Simulation summary

Compound  Case  Method  Remark  Result
gaseous Si(nPr)Cl  name: chloro(propyl)silicon  binary-encounter-Bethe (BEB) theory on G0W0 levels//ωB97X-D3(BJ)  this method missed its lab check  maximum of the total ionization cross section σ_ion(E) for electron collisions 16.0 Å²
gaseous ZrCl4(NMe3)  name: tetrachloro(trimethylamine)zirconium  binary-encounter-Bethe (BEB) theory on G0W0 levels//ωB97X-D3(BJ)  not checked against measurements  maximum of the total ionization cross section σ_ion(E) for electron collisions 29.1 Å²; peak position of the electron-impact ionization cross section 71 eV
gaseous SiH3(OSiMe3)  name: (trimethylsiloxy)silane  binary-encounter-Bethe (BEB) theory on G0W0 levels//ωB97X-D3(BJ)  this method missed its lab check  maximum of the total ionization cross section σ_ion(E) for electron collisions 18.5 Å²
gaseous CH2FCN  name: fluoroacetonitrile  binary-encounter-Bethe (BEB) theory on G0W0 levels//ωB97X-D3(BJ)  this method missed its lab check  maximum of the total ionization cross section σ_ion(E) for electron collisions 6.61 Å²
gaseous FeCpCl  name: chloro(cyclopentadienyl)iron  binary-encounter-Bethe (BEB) theory on G0W0 levels//ωB97X-D3(BJ)  not checked against measurements  maximum of the total ionization cross section σ_ion(E) for electron collisions 18.3 Å²; peak position of the electron-impact ionization cross section 78 eV
gaseous GaCl2(OPh)  name: dichloro(phenoxo)gallium  binary-encounter-Bethe (BEB) theory on Hartree-Fock orbitals with an ωB97M-V threshold  this method missed its lab check  maximum of the total ionization cross section σ_ion(E) for electron collisions 21.5 Å²
gaseous P(OMe)  name: methoxophosphorus  binary-encounter-Bethe (BEB) theory on G0W0 levels//ωB97X-D3(BJ)  this method missed its lab check  maximum of the total ionization cross section σ_ion(E) for electron collisions 8.32 Å²
gaseous HfBr(NMe2)2  name: bromobis(dimethylamido)hafnium  binary-encounter-Bethe (BEB) theory on G0W0 levels//ωB97X-D3(BJ)  not checked against measurements  maximum of the total ionization cross section σ_ion(E) for electron collisions 27.0 Å²; peak position of the electron-impact ionization cross section 68 eV